DFT results

r²SCAN ΔSCF on r²SCAN+rVV10 geometries run on α-cristobalite SiO2(101) with 4.9 single silanols per nm², B atom (in a molecule with no bond to the surface; bonded to 3 O) of intact adsorbed B(OMe)3, coverage 0.61 per nm² (remark: its lab check passed, but had no case like this) finished: B 1s binding energy (referenced to the vacuum level of the adsorbate-free surface, calibrated to one measured line) = 198.64 eV
r2SCAN run on NiSi (Pnma), MnP-type structure, axes b < a < c, in uniaxial strain normal to (001), lateral lattice held (remark: the structure may change to another form before the highest stress; past the first instability in r2SCAN) finished: in-plane normal stress along [100] at maximum stress (tension positive) = 22.9 GPa, normal stress along the in-plane direction transverse to [100] at the highest stress (tensile positive, compressive negative) = 18.7 GPa, min. Ni-Ni distance at max. stress (neighbors defined at zero strain) = 2.56 Å, length of the longest original Ni–Ni bond at the stress maximum = 3.93 Å, min. Si-Si distance at max. stress (neighbors defined at zero strain) = 3.45 Å, length of the longest original Si–Si bond at the stress maximum = 3.45 Å
r2SCAN run on amorphous In-Ga-Zn oxide (In:Ga:Zn = 1:2:1), In atom (bonded to 6 O; 2.61 Å from the defect) at interstitial H (charge +1; as a hydroxyl; nearest metals Ga at 2.3 Å, In at 2.6 Å, Ga at 2.8 Å, Ga at 2.8 Å and Ga at 2.9 Å) (remark: not checked against measurements; a learned potential made the glass; without the cell's charged background, about 0.2 eV higher per unit of positive charge; with the core hole its sign may differ) finished: In 1s binding energy shift in the initial-state approximation, relative to the In mean in the pristine film = 0.03 eV, ΔE_B(In 1s, initial state) with respect to the same site in the defect-free cell = 0.34 eV
HSE06 ΔSCF on r²SCAN+rVV10 geometries run on bare m-HfO2(-111) surface, C atom (bonded to 3 H and N; one of 2 alike) of intact adsorbed HNMe2, 0.76 nm⁻² coverage (remark: not checked against measurements) finished: C 1s BE shift from C bonded to 3 H and N in gas-phase Me2NH = -0.06 eV
HSE06 run on V_O near the a-Y2O3/a-SiO2 interface, 1.7 Å from interface 1 in a-Y2O3, coordinated by 4 Y (remark: one site in one model; the glass itself may hold the carrier; not converged with the cell's size; a lower structure may be missing; this method missed its lab check) finished: E(+2/0) − E_V, with E_V of amorphous Y2O3 = 4.18 eV, conduction band minimum of amorphous Y2O3 minus the (+2/0) charge transition level = 0.97 eV, E(+2/0) − E_V, with E_V of amorphous SiO2 = 5.66 eV, conduction band minimum of amorphous SiO2 minus the (+2/0) charge transition level = 1.81 eV
HSE06 on r²SCAN geometries run on a-In–Ga–Zn–O with cation ratio In:Ga:Zn = 5:1:3, Zn atom (bonded to 4 O at 1.91 to 2.12 Å), undefected host, quenched structure no. 6 (remark: such values missed their lab check; a learned potential made the glass) finished: ⁶⁷Zn C_Q = 26.4 MHz
r2SCAN run on amorphous In2O3, O atom (bonded to 4 In; to 3 In without the defect; 2.48 Å from the defect) at interstitial H (charge -1; as H on metal; nearest metals In at 1.8 Å, In at 2.0 Å, In at 2.9 Å, In at 3.1 Å and In at 3.1 Å) (remark: such values missed their lab check; a learned potential made the glass; usually not the lowest form at this charge; includes a lasting rearrangement of the glass) finished: ¹⁷O quadrupolar coupling constant C_Q = -1.92 MHz, asymmetry η_Q of the quadrupole coupling tensor = 0.19
RPBE//rev-vdW-DF2 run on CH_ads → C_ads + H_ads on Rh(211) (C precoverage = 5.6 nm⁻²), 1.07 nm² surface supercell (remark: not checked against measurements; the layer rearranges into a lower form than its reference; the layer has a lower arrangement that the search missed) finished: reaction energy for separately adsorbed reactants and products = 0.54 eV
HISS run on beta-Si3N4 (P6_3/m), pair made of a B dopant on a Si site and a Si antisite on the N site, N site with 3 Si ligands, mean bond length 1.73 Å, net spin moment 0 μB when the charge is 0 and 1 μB when it is -1 (remark: the same atoms are lower as another defect; one charge is never the lowest (negative U); such values missed their lab check) finished: PL FWHM (0 K, hole capture, initial charge -1) = 0.46 eV
r2SCAN run on Mo3Al (Pm-3n), Ta migration by the vacancy mechanism, on Mo's site, paired with a vacancy of Mo (remark: not checked against measurements) finished: solute–vacancy binding energy (positive = attractive) = 0.17 eV
r2SCAN run on 4H-SiC, pair made of a B dopant on a C site and a Ge dopant on a Si site, ground-state configuration in each charge state (remark: not checked against measurements) finished: relaxation volume in charge state -1 with the Fermi level at the valence band maximum = 8.1 Å³, relaxation volume ΔV_rel of the -1 charge state, Fermi energy at the conduction band edge = 7.7 Å³, formation energy shift per percent of tensile biaxial (001) strain, q = -1, at E_F = E_V = -173 meV/%, lowest slope of formation energy vs. tensile strain among defect orientations, uniaxial stress along [100], charge -1, Fermi level at the valence band maximum = -73 meV/%, max. dE_f/dε over orientations (uniaxial stress ∥ [100], tensile ε > 0, q = -1, E_F = E_VBM) = -68 meV/%
r2SCAN run on polar orthorhombic (Pca21) ZrO2 with Ga on 6.25% of the cation sites and compensating vacancies on 1.56% of the O sites, (001) film at -1% biaxial strain, one quasi-random Zr30Ga2O63 cell, uniform polarization reversal with the polar and spacer layers swapping roles (remark: not checked against measurements) finished: polarization switching barrier = 27.4 meV per formula unit, energy of the polarization-reversed state with respect to the starting state, for a fixed dopant arrangement = 23.5 meV per formula unit, P_s = ΔP/2 along the c axis = 42.8 μC cm⁻²
r²SCAN+rVV10 run on initially bare α-Al2O3(1-102), after adsorbing 12.3 HF per nm², 1.22 nm² cell (remark: a rebuilt layer, which a real surface needn't reach) finished: pre-modification mean Bader charge of surface Al that becomes bonded to 1 added F = 2.59 e, avg. Bader partial charge, surface Al carrying 1 added F, after modification = 2.60 e, mean Al–O back-bond length before modification, for back bonds that stay intact, surface Al bonded to 1 of the added F = 1.902 Å, mean Al–O back-bond length after modification, intact back bonds of surface Al bonded to 1 added F = 1.883 Å
HSE06-D3(BJ)//r²SCAN+rVV10 run on otherwise clean InP(111)A-2×2, reaction H* + H* → H2(g) (recombinative desorption) at two bonded surface atoms (In-H and P-H), 1.80 nm² cell (remark: not checked against measurements) finished: ΔE_rxn (separated products) = 0.19 eV, E_rxn, adsorbed final state, no desorption = 0.12 eV, energy required to desorb the gaseous product = 0.07 eV
RPBE//rev-vdW-DF2 run on dissociation of adsorbed SiH2Cl2 into SiH2Cl* and Cl* on the Co/Si-terminated (100) surface of CoSi at a Cp precoverage of 1.9 nm⁻², 1.56 nm² surface supercell (remark: the barrier may be too high, as the path starts above the reactants' lowest state; the clean surface's value is doubtful; the clean surface's cell may differ in width) finished: transition-state energy relative to that on the clean surface, both referenced to the gas phase = 0.08 eV
a collision-limit estimate on ωB97M-V//PBE0-D3(BJ) run on gas-phase reaction AlH2(SiH3) → AlH(SiH3) + H (remark: not checked against measurements) finished: common logarithm of an upper bound on the high-pressure-limit rate constant in s⁻¹ at 400 °C = -10.5
B3LYP-D4/C-PCM run on first activated complex in the rupture of the Ga-N bond of the GaN model cluster Ga(NH2)2(NH3)-NHGa(NH2)2(NH3) by the combined action of HF and H3O⁺ in aqueous medium, 3 further explicit waters, etchant at 1 mol/L, its parts already together, a path on which the metal first binds the new group; at this point: Ga-F forms finished: length of the Ga–N bond to the leaving group = 1.991 Å, absolute value of the imaginary frequency = 100 cm-1, forming Ga–F bond distance = 2.793 Å, entering group–reaction centre–leaving group angle = 81 °
ωB97M-V/SMD//B3LYP-D4 run on cleavage of the Hf–O bond by H2O2 (O–O bond retained) in water for the HfF3-OHf(OH)3 cluster model of HfO2, 3 additional explicit water molecules, 1 M etchant, alternative to the lowest pathway found, incoming group binds to the metal first (remark: this method missed its lab check; the metal has fewer neighbors than in many solids, so may react far more easily than its film; the metal may hold too few waters; ωB97M-V's barriers on metals are below measured ones; forms with a further bridge, which can be much lower, were left out) finished: overall free-energy barrier ΔG‡ (25 °C, largest climb from the reactants or any earlier minimum) = 66.2 kJ/mol
HSE06 run on interstitial carbon close to the interface of nitridated SiO2 on the polar faces of 4H-SiC, 0.6 Å into the amorphous SiO2 from interface 2, the C face, (000-1), of 4H-SiC against nitrided SiO2, bonded to 1 N + 1 O + 1 Si at charge +2, bonded to 1 N + 1 O + 2 Si at charge -2, Fermi level at the VBM of 4H-SiC, against graphite (remark: one site in one model; includes a wider rearrangement of the stack; not checked against measurements) finished: E_f (q = 0) = 2.58 eV, E_f (q = -1) = 5.55 eV, E_f (q = -2) = 9.13 eV
r2SCAN run on hexagonal tungsten carbide (WC) (P-6m2), S in an interstitial position, S kicks out one C and occupies its site, S2 partial pressure of 1 bar, neglecting compound formation (remark: not checked against measurements) finished: log10 of the sulfur solubility (atoms per host atom) at 100 °C = -77.7, log10 of the sulfur solubility (atoms per host atom) at 400 °C = -45.2, log10 of the sulfur solubility (atoms per host atom) at 800 °C = -30.1
r²SCAN-D4//ωB97X-D3(BJ) run on protolytic elimination of CH4 from W(CH3)5(NH2) + NH3 to form W(CH3)4(NH2)2 in the gas phase (remark: the same calculation in ωB97M-V missed its lab check on transition metals' reaction enthalpies) finished: enthalpy change of the reaction at 298 K = -101.8 kJ/mol
rev-vdW-DF2 run on dimerized Si(100) slab (2×1 reconstruction, one terminal H per dimer atom), band of the bend of SiH bonded to three Si (8 modes per cell) at the reacting site before the step Si-H* + Mo(NtBu)2(NMe2)2 → Si-Mo(NtBu)2(NMe2)* + HNMe2, 1.2 nm² supercell (remark: not checked against measurements) finished: IR intensity per cell from the dynamic dipole normal to the surface = 0.8 km/mol
PBEsol on HSE06 geometries run on gallium nitride (GaN), pair made of a Fe dopant on a Ga site and Li in an interstitial position, charge +1, spin 5/2, about Cs symmetry, nucleus: Fe with 4 N at 1.96 to 1.99 Å, part of the defect and with the most spin (remark: transition-metal guests' couplings missed their lab check; the orbital term is left out, and may be large) finished: A_iso(⁵⁷Fe) = -11.5 MHz, ⁵⁷Fe dipolar hyperfine parameter A_dip (A∥ = A_iso + 2A_dip) = 0.07 MHz
TASK on r²SCAN geometries run on F-43m AlP host with beryllium incorporated at 3.12% of the aluminum lattice positions (7.6×10²⁰ cm⁻³), neutral dopants arranged periodically, fixed undoped r2SCAN cell, without spin-orbit interaction (remark: the same calculation in HSE06 missed its lab check) finished: optical effective mass of the valence-band holes = 0.636 m0, bare free-carrier plasmon energy = 1.28 eV
r²SCAN+rVV10 run on Ir(111), with a quarter layer of O in fcc hollows (2×2), band of the symmetric C-H stretch of CH2 bonded to C and Ir (one mode per cell) at the reacting site after the step Pt(MeCp)Me3 → C9H15Pt* + H* (Pt(MeCp)Me3 dissociates at a C-H bond of the ring's methyl), 1.0 nm² cell (remark: such values missed their lab check in r2SCAN+rVV10; the product may have lower forms) finished: vibrational frequency in the harmonic approximation = 3041 cm-1, anharmonic wavenumber ν̃_anh (Morse approximation) = 2908 cm-1, harmonic frequency with H replaced by D = 2208 cm-1
r²SCAN+rVV10//rev-vdW-DF2 run on (CH3)2NNH2 adsorbed on the (0001) face of ruthenium after preadsorption of 1.9 C5H4CH3 groups per nm², 1.59 nm² surface supercell (remark: the same calculation in rev-vdW-DF2 missed its lab check on clean surfaces; the clean surface's cell may differ in width) finished: adsorption energy relative to that on the clean surface (positive = destabilized) = 0.57 eV
HSE06 on r²SCAN+rVV10 geometries run on CuSbP2Se6 (monolayer, CuInP2S6-type), uniform polarization reversal at fixed lattice (remark: not checked against measurements; not at this method's own saddle) finished: ferroelectric switching barrier = 64.60 meV per 10-atom cell
RPBE run on Si-site Ti at the commensurate WSi2(110)/TaN(0001) heterointerface, with tetragonal WSi2 and Ta-terminated TaN of WC type, areal solute density 1/0.71 nm⁻², commensurate 4:9 surface cells, θ = 0.2°, ε(TaN) = 3.1%, 2.3% (remark: the same calculation in r2SCAN missed its lab check; an idealized interface, with no sites tried inside the TaN; the conductor would break within itself first) finished: Rice-Wang strengthening energy per solute atom (positive = strengthening, negative = embrittling), solute remaining on the WSi2 surface = -0.54 eV
B2GP-PLYP-D3(BJ)//ωB97X-D3(BJ) run on gas-phase dissociative ionization e⁻ + LaH(OEt)2 → LaH(OEt) + OEt⁺ (rearranged) + 2 e⁻ (remark: not checked against measurements) finished: thermochemical threshold at 0 K = 11.08 eV
r²SCAN ΔSCF on r²SCAN+rVV10 geometries run on am-InGaZnO4 with a surface OH concentration of 6.9 per nm², surface Ga atom (bonded to 4 O; 4.7 Å below the adsorbate-free surface's top heavy atom) beside the adsorbed product of the step O-Sn(OMe)3* + H2O → O-Sn(OH)(OMe)2* + MeOH (earlier: Sn(OMe)4 monomer binds at O-H and loses OMe as MeOH), 0.86 nm⁻² coverage (remark: its lab check passed, but had no case like this; one small patch, and a learned potential made the glass; the surface is metastable, as it has a lower form; the product may have lower forms) finished: Ga 2p3/2 chemical shift referenced to the substrate's own Ga 2p3/2 line = -0.05 eV, Ga 2p3/2 BE shift from the substrate line (initial-state part only) = -0.15 eV, Ga 2p3/2 final-state shift vs. the substrate line = 0.10 eV
HISS run on V_O–H complex near the Ge(001)/Al2O3 interface, 0.4 Å from the upper (001) face of Ge, interface 1, into amorphous Al2O3 (remark: one site in one model; includes a wider rearrangement of the stack; not checked against measurements) finished: passivation reaction energy ΔE_r (products minus reactants, H2 molecules as the atom reservoir, E_F at mid-gap of Ge) = -1.24 eV
rev-vdW-DF2 run on Cl loss from SiH2Cl2* to give SiH2Cl* and Cl* on the Si-terminated (112) facet of tetragonal-phase WSi2 already carrying 6.4 Br adatoms per nm², 1.24 nm² surface supercell (remark: this method missed its lab check on clean surfaces' barriers; the surface itself rearranges; an adsorbed state may be short-lived; the layer has a lower arrangement that the search missed) finished: forward barrier E_a,fwd, referenced to the adsorbed reactant = 1.87 eV